Relaxed structures from a DFT study of interstitial Na at the Cd core of the Frank partial of interstitial type in CdTe (F-43m)

They can include metastable forms and reference structures, such as a clean host or a free molecule. Learned potentials proposed many of the starting structures, and made any amorphous part.

The defect in the dipole's cell (Cd312NaTe312, charge +3), relaxed in r2SCAN:
625
Lattice="24.1519 -24.6526 0.0031 23.9229 24.6526 -0.1369 0 0 18.5481" pbc="T T T"
Te 33.364 -8.521 -0.051
Cd 38.986 -4.981 -0.079
Te 30.912 -0.532 -0.073
Te 25.308 3.318 -0.059
Te 33.551 3.464 -0.075
Cd 28.007 4.261 -0.066
Te 19.87 7.128 -0.063
Te 28.041 7.109 -0.089
Cd 22.588 8.01 -0.078
Cd 30.692 8.165 -0.105
Cd 38.511 9.339 -0.123
Te 22.683 10.86 -0.092
Te 30.764 11.022 -0.117
Te 14.647 11.622 -0.054
Cd 25.372 11.797 -0.104
Cd 17.427 12.15 -0.069
Te 17.412 14.987 -0.082
Cd 28.086 15.644 -0.124
Cd 25.47 -22.228 -0.004
Cd 27.921 -18.437 -0.027
Te 27.921 -15.619 -0.026
Cd 30.613 -14.78 -0.022
Te 14.696 -12.493 0.012
Te 30.625 -11.957 -0.029
Te 22.642 -11.828 -0.026
Cd 33.393 -11.392 -0.035
Cd 17.271 -11.236 -0.007
Cd 25.311 -10.849 -0.031
Te 9.514 -9.458 0.001
Te 17.374 -8.398 -0.008
Cd 12.063 -8.141 0.024
Cd 36.162 -8.131 -0.001
Te 25.354 -8.006 -0.035
Cd 19.952 -7.158 -0.024
Cd 28.05 -7.106 -0.034
Cd 6.775 -5.093 0.015
Te 19.985 -4.3 -0.024
Te 28.14 -4.247 -0.05
Cd 30.87 -3.436 -0.016
Cd 22.654 -3.304 -0.034
Te 6.717 -2.276 0.001
Te 22.639 -0.448 -0.041
Cd 17.065 0.308 -0.031
Cd 25.348 0.47 -0.037
Cd 33.502 0.589 0.004
Te 17.021 3.318 0.019
Cd 19.743 4.246 -0.038
Cd 35.857 5.236 -0.036
Te 11.86 8.55 0.024
Cd 14.699 8.746 -0.034
Te 12.235 -5.32 0.051
Te 36.164 -5.227 0.073
Cd 36.956 -0.366 0.263
Cd 11.822 5.79 0.298
Cd 37.919 2.064 1.302
Te 8.077 1.561 2.012
Cd 13.677 -1.02 2.094
Cd 45.494 2.392 2.146
Te 16.02 -4.671 2.238
Te 43.151 -2.383 2.162
Cd 40.539 -1.462 2.17
Cd 8.063 -1.236 2.231
Te 34.907 -0.932 2.213
Te 40.463 1.344 2.224
Cd 5.378 2.393 2.19
Te 29.44 3.32 2.245
Te 12.858 4.101 2.236
Cd 32.086 4.376 2.242
Te 37.407 4.61 2.235
Cd 40.002 5.818 2.179
Te 23.961 7.08 2.242
Te 32.093 7.249 2.213
Cd 26.654 8.034 2.229
Cd 34.535 8.763 2.193
Te 26.734 10.878 2.214
Te 34.685 11.588 2.196
Cd 21.383 11.849 2.231
Cd 29.389 11.924 2.203
Te 21.428 14.688 2.216
Te 29.465 14.77 2.192
Cd 24.118 15.596 2.203
Cd 16.12 15.969 2.243
Cd 32.05 15.984 2.189
Te 24.122 18.429 2.189
Cd 26.774 19.422 2.185
Cd 18.896 19.456 2.2
Cd 24.14 23.225 2.173
Te 24.195 -23.261 2.279
Te 21.384 -19.451 2.304
Te 29.194 -19.448 2.276
Cd 24.017 -18.424 2.298
Te 16.03 -16.039 2.318
Te 31.92 -15.757 2.285
Te 23.96 -15.601 2.295
Cd 18.638 -14.878 2.311
Cd 26.62 -14.638 2.288
Te 34.691 -12.37 2.309
Te 18.671 -12.055 2.307
Te 26.632 -11.808 2.289
Cd 13.299 -11.718 2.337
Cd 21.286 -10.916 2.295
Cd 29.331 -10.949 2.288
Te 37.465 -9.119 2.314
Te 21.33 -8.072 2.291
Te 29.367 -8.105 2.281
Cd 15.959 -7.523 2.28
Cd 32.117 -7.425 2.273
Cd 23.996 -7.076 2.286
Te 40.287 -5.855 2.251
Te 8.234 -5.843 2.309
Te 32.141 -4.528 2.285
Te 24.057 -4.225 2.275
Cd 34.9 -3.942 2.329
Cd 18.576 -3.395 2.295
Cd 26.753 -3.307 2.271
Te 2.848 -2.397 2.326
Te 18.52 -0.512 2.292
Te 26.8 -0.452 2.265
Cd 21.217 0.47 2.273
Cd 29.51 0.464 2.267
Te 21.167 3.329 2.278
Cd 23.892 4.232 2.262
Cd 15.646 4.573 2.262
Cd 7.692 6.085 2.279
Te 15.842 7.493 2.274
Cd 18.594 8.197 2.258
Te 18.655 11.057 2.25
Cd 13.354 12.661 2.279
Te 13.438 -8.889 2.362
Cd 10.811 -4.585 2.365
Cd 10.534 9.452 2.376
Te 10.879 -1.749 2.452
Cd 36.971 0.005 4.128
Te 38.968 -2.062 4.413
Cd 38.926 -4.871 4.535
Cd 44.412 -1.433 4.495
Te 3.995 1.445 4.487
Te 44.304 1.375 4.484
Cd 8.971 2.361 4.542
Te 41.399 5.08 4.501
Cd 11.779 5.455 4.45
Te 28.042 7.102 4.544
Te 35.966 7.966 4.486
Cd 30.692 8.162 4.531
Cd 38.508 9.315 4.497
Te 22.691 10.858 4.547
Te 30.763 11.021 4.522
Cd 25.377 11.804 4.533
Cd 33.289 12.374 4.519
Te 25.443 14.645 4.519
Cd 20.142 15.671 4.538
Cd 28.099 15.659 4.51
Te 20.156 18.495 4.527
Te 28.12 18.495 4.494
Cd 22.839 19.401 4.511
Te 22.876 22.232 4.489
Cd 25.5 -22.245 4.556
Te 25.295 -19.421 4.608
Cd 20.1 -18.513 4.633
Cd 27.936 -18.447 4.597
Te 20.018 -15.708 4.629
Te 27.918 -15.626 4.6
Cd 30.605 -14.779 4.585
Cd 22.652 -14.646 4.618
Te 14.708 -12.511 4.639
Te 30.628 -11.955 4.602
Te 22.643 -11.818 4.617
Cd 33.389 -11.35 4.625
Cd 17.267 -11.215 4.614
Cd 25.313 -10.846 4.611
Te 33.361 -8.495 4.604
Te 17.356 -8.375 4.597
Te 25.356 -8.004 4.606
Cd 36.141 -8.014 4.606
Cd 19.948 -7.17 4.609
Cd 28.053 -7.107 4.603
Cd 6.811 -5.061 4.607
Te 36.098 -5.112 4.627
Te 19.994 -4.312 4.593
Te 28.123 -4.249 4.595
Cd 14.704 -3.92 4.63
Cd 30.849 -3.433 4.603
Cd 22.66 -3.305 4.589
Te 6.838 -2.233 4.576
Cd 4.157 -1.372 4.618
Te 22.654 -0.45 4.578
Te 30.936 -0.529 4.583
Cd 17.11 0.402 4.618
Cd 25.365 0.465 4.577
Cd 41.683 2.302 4.609
Te 25.316 3.315 4.575
Te 16.971 3.356 4.58
Te 33.55 3.417 4.551
Cd 19.721 4.243 4.587
Cd 28.016 4.253 4.564
Cd 35.873 5.14 4.596
Te 8.969 5.166 4.604
Te 19.869 7.125 4.577
Cd 22.587 8.007 4.562
Te 11.841 8.304 4.627
Cd 14.65 8.705 4.582
Te 14.613 11.574 4.602
Cd 17.393 12.125 4.567
Te 17.396 14.964 4.563
Te 9.511 -9.45 4.655
Cd 12.041 -8.092 4.681
Te 14.589 -1.066 4.683
Cd 33.579 0.537 4.728
Te 12.148 -5.263 4.753
Te 11.713 1.766 4.942
Cd 11.545 -1.093 5.08
Cd 37.734 2.026 5.697
Cd 40.477 -1.395 6.698
Te 40.244 -5.829 6.845
Cd 43.003 -5.173 6.831
Te 43.085 -2.359 6.791
Te 7.67 1.403 6.806
Cd 45.567 2.378 6.793
Cd 39.979 5.822 6.804
Te 32.096 7.233 6.842
Cd 34.55 8.733 6.806
Te 34.692 11.56 6.826
Cd 29.385 11.927 6.836
Te 29.457 14.771 6.832
Cd 24.124 15.597 6.837
Cd 32.036 15.995 6.834
Te 24.141 18.431 6.822
Cd 26.796 19.427 6.811
Cd 24.158 23.24 6.79
Te 24.278 -23.242 6.908
Te 21.399 -19.463 6.945
Te 29.197 -19.398 6.931
Cd 24.024 -18.428 6.926
Te 31.906 -15.712 6.917
Te 23.971 -15.605 6.932
Cd 18.623 -14.867 6.937
Cd 26.634 -14.648 6.926
Te 34.697 -12.412 6.921
Te 18.654 -12.043 6.938
Te 26.636 -11.816 6.926
Cd 29.335 -10.959 6.923
Cd 21.275 -10.916 6.935
Te 37.435 -9.075 6.92
Te 21.32 -8.072 6.931
Te 29.364 -8.113 6.919
Cd 15.988 -7.589 6.945
Cd 32.104 -7.393 6.92
Cd 23.987 -7.077 6.922
Te 16.106 -4.743 6.928
Te 32.136 -4.51 6.915
Te 24.033 -4.227 6.916
Cd 18.622 -3.382 6.913
Cd 26.728 -3.313 6.91
Te 2.871 -2.388 6.92
Te 34.907 -0.903 6.929
Te 18.563 -0.507 6.912
Te 26.773 -0.458 6.902
Cd 29.484 0.443 6.897
Cd 21.248 0.472 6.897
Te 40.299 1.392 6.859
Cd 5.066 2.446 6.882
Te 21.158 3.331 6.903
Te 29.432 3.305 6.877
Cd 23.883 4.23 6.886
Cd 32.082 4.357 6.858
Te 37.419 4.54 6.872
Cd 7.709 6.146 6.911
Te 23.965 7.078 6.878
Te 15.821 7.475 6.913
Cd 26.656 8.031 6.861
Cd 18.591 8.193 6.896
Cd 10.541 9.389 6.917
Te 26.733 10.875 6.85
Te 18.652 11.05 6.883
Cd 21.382 11.844 6.866
Cd 13.342 12.702 6.913
Te 21.434 14.684 6.853
Cd 16.094 15.995 6.863
Te 16.016 -16.034 6.956
Cd 13.305 -11.745 6.956
Te 13.452 -8.919 6.974
Te 8.175 -5.832 6.959
Cd 34.908 -3.911 6.95
Cd 8.084 -1.406 6.963
Cd 15.907 4.522 6.972
Cd 10.707 -4.509 7.09
Te 12.98 4.715 7.105
Te 10.759 -1.739 7.604
Te 12.012 2.134 7.652
Cd 37.046 0 8.635
Te 14.549 -0.909 8.819
Cd 9.218 2.526 8.807
Te 38.979 -2.076 9.003
Cd 44.398 -1.435 9.105
Cd 33.495 0.452 9.066
Te 44.262 1.378 9.094
Cd 35.776 5.123 9.125
Te 41.395 5.09 9.126
Te 35.96 7.945 9.122
Cd 30.688 8.172 9.148
Cd 38.5 9.314 9.137
Cd 33.301 12.354 9.15
Te 20.157 18.523 9.139
Te 28.088 18.479 9.143
Cd 22.845 19.416 9.13
Te 22.872 22.249 9.104
Cd 22.649 -14.654 9.247
Te 30.631 -11.953 9.245
Te 22.641 -11.826 9.25
Cd 33.401 -11.382 9.24
Cd 25.31 -10.853 9.243
Te 33.36 -8.516 9.228
Te 25.348 -8.012 9.24
Cd 36.129 -7.993 9.23
Cd 28.045 -7.118 9.236
Cd 38.903 -4.886 9.151
Te 28.1 -4.262 9.23
Cd 14.682 -3.749 9.159
Cd 30.822 -3.442 9.217
Cd 22.651 -3.308 9.24
Te 22.637 -0.452 9.228
Te 30.853 -0.544 9.25
Cd 17.067 0.305 9.241
Cd 25.348 0.462 9.221
Te 3.936 1.432 9.239
Cd 41.633 2.307 9.178
Te 25.299 3.311 9.206
Te 33.505 3.369 9.178
Cd 19.745 4.242 9.235
Cd 27.996 4.252 9.183
Te 9.053 5.266 9.22
Te 19.872 7.124 9.212
Te 28.041 7.102 9.176
Cd 22.589 8.006 9.196
Cd 14.699 8.748 9.242
Te 22.686 10.856 9.186
Te 30.762 11.026 9.152
Te 14.65 11.623 9.219
Cd 25.374 11.795 9.169
Cd 17.429 12.161 9.2
Te 25.432 14.636 9.158
Te 17.409 14.997 9.173
Cd 28.087 15.645 9.151
Cd 20.156 15.698 9.165
Cd 25.464 -22.226 9.26
Te 25.279 -19.406 9.258
Cd 20.102 -18.507 9.256
Cd 27.921 -18.435 9.252
Te 20.01 -15.705 9.254
Te 27.923 -15.617 9.252
Cd 30.615 -14.775 9.252
Te 14.69 -12.511 9.288
Cd 17.262 -11.243 9.266
Te 9.518 -9.467 9.28
Te 17.37 -8.404 9.267
Cd 12.066 -8.147 9.3
Cd 19.948 -7.161 9.251
Te 12.238 -5.325 9.326
Cd 6.776 -5.09 9.291
Te 36.074 -5.089 9.271
Te 19.981 -4.303 9.25
Te 6.716 -2.274 9.279
Cd 4.058 -1.386 9.272
Te 17.022 3.315 9.294
Te 11.86 8.554 9.301
Cd 11.823 5.794 9.573
Cd 37.701 2.1 10.117
Cd 40.468 -1.337 11.231
Te 8.08 1.563 11.285
Cd 43.013 -5.163 11.45
Te 43.063 -2.34 11.419
Cd 13.68 -1.021 11.367
Cd 45.509 2.385 11.401
Cd 39.97 5.82 11.422
Cd 24.122 23.221 11.439
Te 37.459 -9.085 11.518
Cd 32.119 -7.415 11.545
Te 40.26 -5.837 11.451
Te 16.02 -4.676 11.514
Te 32.113 -4.524 11.536
Cd 34.824 -3.762 11.498
Cd 8.067 -1.233 11.505
Te 26.756 -0.462 11.546
Cd 21.217 0.466 11.543
Te 40.267 1.429 11.496
Cd 5.382 2.399 11.458
Te 29.401 3.319 11.509
Te 12.861 4.104 11.51
Cd 23.894 4.226 11.534
Cd 32.035 4.394 11.452
Cd 15.649 4.573 11.536
Te 37.359 4.573 11.456
Te 23.964 7.075 11.515
Te 32.084 7.259 11.465
Te 15.846 7.494 11.547
Cd 26.657 8.029 11.495
Cd 18.597 8.199 11.53
Cd 34.561 8.716 11.452
Te 26.735 10.873 11.486
Te 18.657 11.06 11.518
Te 34.697 11.547 11.468
Cd 21.384 11.854 11.504
Cd 29.388 11.921 11.473
Cd 13.351 12.686 11.536
Te 21.425 14.695 11.487
Te 29.465 14.768 11.466
Cd 24.117 15.596 11.474
Cd 16.118 15.985 11.491
Cd 32.049 15.984 11.461
Te 24.119 18.43 11.454
Cd 26.771 19.422 11.459
Te 24.206 -23.261 11.556
Te 21.369 -19.461 11.587
Te 29.199 -19.443 11.553
Cd 24.006 -18.427 11.579
Te 16.013 -16.043 11.596
Te 31.925 -15.75 11.56
Te 23.954 -15.604 11.573
Cd 18.627 -14.885 11.575
Cd 26.616 -14.641 11.565
Te 34.694 -12.357 11.588
Te 18.662 -12.063 11.582
Te 26.633 -11.81 11.565
Cd 13.299 -11.731 11.612
Cd 21.278 -10.923 11.568
Cd 29.332 -10.949 11.56
Te 13.439 -8.901 11.638
Te 21.322 -8.08 11.567
Te 29.369 -8.106 11.556
Cd 15.958 -7.529 11.556
Cd 23.988 -7.084 11.56
Te 8.236 -5.844 11.582
Cd 10.813 -4.585 11.637
Te 24.043 -4.234 11.555
Cd 18.575 -3.398 11.571
Cd 26.738 -3.317 11.557
Te 2.833 -2.396 11.599
Te 34.955 -0.823 11.618
Te 18.52 -0.516 11.566
Cd 29.454 0.463 11.567
Te 21.168 3.326 11.552
Cd 7.697 6.093 11.554
Te 10.881 -1.748 11.725
Cd 10.539 9.463 11.652
Te 39.239 -2.092 13.724
Cd 44.377 -1.474 13.747
Cd 33.493 0.559 13.736
Na 38.662 2.944 13.742
Cd 11.783 5.459 13.724
Cd 25.519 -22.236 13.824
Cd 36.185 -8.033 13.828
Te 36.17 -5.071 13.761
Cd 39.03 -4.909 13.808
Cd 30.844 -3.41 13.828
Te 6.837 -2.233 13.846
Te 44.364 1.344 13.773
Te 4.008 1.445 13.758
Cd 41.779 2.233 13.781
Cd 8.973 2.364 13.815
Te 33.442 3.457 13.776
Cd 28.009 4.261 13.838
Te 41.331 5.03 13.789
Cd 35.751 5.109 13.802
Te 28.04 7.108 13.817
Te 35.972 7.922 13.777
Cd 22.591 8.006 13.835
Cd 30.692 8.161 13.795
Cd 38.509 9.304 13.784
Te 22.691 10.858 13.819
Te 30.762 11.019 13.792
Cd 25.379 11.801 13.805
Cd 17.396 12.131 13.831
Cd 33.29 12.367 13.774
Te 25.441 14.643 13.79
Te 17.392 14.973 13.814
Cd 20.137 15.691 13.802
Cd 28.099 15.655 13.783
Te 20.139 18.52 13.773
Te 28.119 18.492 13.765
Cd 22.835 19.394 13.776
Te 22.853 22.227 13.756
Te 25.298 -19.415 13.882
Cd 20.067 -18.534 13.904
Cd 27.94 -18.438 13.871
Te 19.988 -15.731 13.902
Te 27.926 -15.617 13.875
Cd 30.614 -14.764 13.859
Cd 22.629 -14.664 13.892
Te 14.704 -12.525 13.921
Te 30.642 -11.938 13.875
Te 22.633 -11.833 13.89
Cd 33.403 -11.319 13.904
Cd 17.264 -11.224 13.893
Cd 25.303 -10.856 13.883
Te 9.512 -9.456 13.922
Te 33.391 -8.455 13.884
Te 17.353 -8.384 13.875
Te 25.35 -8.013 13.88
Cd 19.944 -7.176 13.886
Cd 28.046 -7.112 13.869
Cd 6.809 -5.061 13.878
Te 19.989 -4.318 13.871
Te 28.124 -4.254 13.878
Cd 14.703 -3.921 13.903
Cd 22.655 -3.31 13.87
Cd 4.155 -1.372 13.884
Cd 36.621 -1.344 13.853
Te 22.639 -0.455 13.858
Te 30.871 -0.52 13.884
Cd 17.113 0.402 13.892
Cd 25.343 0.466 13.86
Te 25.31 3.315 13.854
Te 16.975 3.357 13.854
Cd 19.725 4.244 13.861
Te 8.974 5.17 13.877
Te 19.871 7.126 13.85
Te 11.845 8.309 13.901
Cd 14.653 8.712 13.851
Te 14.614 11.585 13.858
Cd 12.039 -8.094 13.952
Te 12.148 -5.264 14.026
Te 14.591 -1.066 13.956
Te 11.716 1.768 14.215
Cd 11.548 -1.091 14.353
Cd 24.157 23.235 16.049
Te 40.281 -5.87 16.134
Cd 43.032 -5.182 16.112
Te 43.107 -2.36 16.097
Cd 40.525 -1.361 16.149
Te 35.287 -0.109 16.072
Te 7.673 1.403 16.078
Te 40.192 1.404 16.075
Cd 45.612 2.39 16.087
Cd 32.074 4.372 16.147
Te 37.307 4.48 16.144
Cd 39.927 5.765 16.145
Te 32.085 7.246 16.12
Cd 26.659 8.033 16.138
Cd 34.532 8.742 16.069
Te 26.734 10.877 16.125
Te 34.687 11.567 16.09
Cd 21.379 11.847 16.134
Cd 29.388 11.921 16.112
Te 21.428 14.689 16.114
Te 29.457 14.766 16.105
Cd 24.122 15.593 16.108
Cd 16.11 15.948 16.143
Cd 32.034 15.994 16.099
Te 24.137 18.428 16.089
Cd 26.794 19.423 16.081
Te 24.308 -23.245 16.176
Te 21.383 -19.463 16.212
Te 29.201 -19.397 16.202
Cd 24.016 -18.427 16.196
Te 15.995 -16.086 16.241
Te 31.908 -15.71 16.19
Te 23.964 -15.605 16.203
Cd 18.601 -14.894 16.22
Cd 26.63 -14.648 16.198
Te 34.7 -12.408 16.194
Te 18.648 -12.066 16.213
Te 26.635 -11.815 16.199
Cd 13.299 -11.741 16.232
Cd 29.336 -10.962 16.196
Cd 21.268 -10.928 16.209
Te 37.445 -9.084 16.173
Te 13.449 -8.916 16.247
Te 21.319 -8.082 16.205
Te 29.359 -8.113 16.192
Cd 15.986 -7.588 16.22
Cd 32.085 -7.393 16.198
Cd 23.985 -7.08 16.196
Te 8.174 -5.834 16.229
Te 16.104 -4.742 16.204
Cd 34.936 -4.631 16.213
Te 32.157 -4.48 16.177
Te 24.039 -4.229 16.193
Cd 18.62 -3.381 16.189
Cd 26.733 -3.309 16.189
Te 2.87 -2.391 16.184
Cd 8.083 -1.407 16.233
Te 18.561 -0.506 16.189
Te 26.754 -0.455 16.187
Cd 21.244 0.475 16.178
Cd 29.449 0.472 16.18
Cd 5.071 2.447 16.157
Te 21.161 3.334 16.18
Te 29.424 3.326 16.164
Cd 23.887 4.232 16.168
Cd 15.908 4.525 16.244
Cd 7.712 6.148 16.184
Te 23.967 7.08 16.154
Te 15.822 7.48 16.183
Cd 18.592 8.197 16.167
Cd 10.542 9.391 16.19
Te 18.648 11.056 16.152
Cd 13.347 12.688 16.176
Cd 10.705 -4.509 16.361
Te 12.982 4.717 16.379
Te 10.759 -1.739 16.875
Te 12.014 2.135 16.925
Cd 37.414 1.773 16.982
Te 14.546 -0.905 18.094
Cd 9.219 2.523 18.082
Cd 14.679 -3.745 18.433
Te 39.055 -2.154 18.404
Cd 44.448 -1.433 18.401
Te 44.29 1.373 18.354
Cd 41.643 2.245 18.381
Te 41.393 5.038 18.413
Te 35.947 8.035 18.405
Cd 33.294 12.365 18.414
Te 25.43 14.637 18.431
Cd 20.161 15.682 18.438
Te 20.17 18.507 18.42
Te 28.086 18.478 18.414
Cd 22.857 19.407 18.408
Te 22.909 22.238 18.379
Te 25.278 -19.409 18.521
Cd 20.089 -18.518 18.534
Te 20.004 -15.715 18.53
Cd 22.643 -14.658 18.522
Cd 4.058 -1.39 18.538
Te 3.941 1.428 18.512
Te 9.052 5.263 18.493
